SiGe [P-6m2], +1.2% shear strain between [0001] and [11-20] by GFN1-xTB (tight binding) → softest optical mode frequency at q = 0 (negative if unstable) 49.79 1/cm
NbTaGa₂O₈ [Cmmm] by DFT-HSE06 → calculated smallest direct gap 3.296 eV
PbSbNO₂ [Ima2] by revPBE0 → calculated smallest direct gap 1.994 eV
Zn₂Mo [R-3m], in the MoPd₂ lattice by DFT-PBEsol → calculated band gap 0.00 eV
Ga3NPSb [P3m1], +0.75% shear strain between [0001] and [11-20] by DFT-PBEsol → softest optical mode frequency at q = 0 (negative if unstable) 44.46 1/cm
LiVCoAl [F-43m] by DFT-PBEsol (remark: without LO-TO splitting) → maximum zone-center phonon frequency (no LO-TO splitting) 532 1/cm
Al₄TeSeS₂Br₄ [P1] by MACE-MPA-0+D3(BJ) (machine-learned potential) → cell volume per atom 29.0 Å³ per atom
Ag₂PdY₃ [P4/mmm], 0.5 GPa by DFT-PBEsol → mean density of states in a window of roughly ±0.2 eV centred on E_F 0.719 states/eV per atom
MoP₂ [Fd-3m] by BLYP → cell volume per atom 48.6 Å³ per atom
AuY₂Ge [Amm2], in the Y₂PdGe lattice by DFT-HSE06 (remark: without LO-TO splitting) → maximum zone-center phonon frequency (no LO-TO splitting) 203 1/cm
Ca2Co2BSi [Immm], -2% biaxial strain in the (100) plane by PET-OMAD-S (machine-learned potential) → E_strain 5.717 meV/atom, average in-plane normal stress (+ tensile, − compressive) -2.735 GPa
ZnIrBa₂N [P4/mmm], uniaxial strain ∥ [110]: +2%, transverse dimensions constant by DFT-HSE06 → mean density of states in a window of roughly ±0.2 eV centred on E_F 0.434 states/eV per atom, E_strain 1.988 meV/atom, σ_uniaxial (tensile > 0) 1.202 GPa
Heusler MnCo₂Sb [Fm-3m], 6 GPa by DFT-r2SCAN → softest optical mode frequency at q = 0 (negative if unstable) 211.5 1/cm
Li2MgHgF6 [R3] by PET-MAD-S 1.6 (machine-learned potential) → cell volume per atom 11.0 Å³ per atom
Fe₂Sr₂OS₂Cl₂ [I4/mmm], -2% strain applied along the [001] axis by MACE-MPA-0 (machine-learned potential) → cell volume per atom 20.6 Å³ per atom
Al₃Te₂Se [C2/m] by DFT-r2SCAN → lattice parameter a 7.018 angstrom, b lattice parameter 4.029 angstrom, lattice parameter c 4.045 angstrom, theoretical density 4.909 g/cm³, mean distance to the closest neighbouring atom 2.801 angstrom, mean Te–neighbor distance (6 nearest neighbors) 2.897 angstrom